First-principles data

GaAl₇N₈ in Cm, No. 8, cadmium dopant on a gallium site, an ordered alloy / DFT (r2SCAN) / Bader charge of the Cd atom in charge state -1 0.95 e
monoclinic zirconium dioxide in P2₁/c, No. 14, cadmium dopant on a zirconium site / DFT (r2SCAN) / Bader charge of the Cd atom in charge state 0 1.36 e / Bader charge of the Cd atom in charge state -2 1.37 e
CdF2(111), top Cd atom (originally bonded to 7 F) carrying 2 hfac (the surface has 2 F fewer), 1.50 nm² cell / r2SCAN+rVV10 / QTAIM charge of the Cd atom 1.52 e / total Bader charge on the ligands -1.53 e / outward relaxation of the Cd atom 0.18 angstrom / shortest bond length between the Cd atom and the surface 2.26 angstrom / N_b(Cd–surface), remaining 5
Cu₂O (copper(I) oxide) in Pn3̄m, No. 224, cadmium dopant on a copper site / DFT (r2SCAN) / Bader charge of the Cd atom in charge state +1 0.92 e / Bader charge of the Cd atom in charge state 0 0.64 e / Bader charge of the Cd atom in charge state -1 0.30 e
silicon-I, substitutional cadmium atom / DFT (r2SCAN) (remark: this charge state isn't settled; may be far off, from a poor partition) / Bader charge of the Cd atom in charge state 0 -0.04 e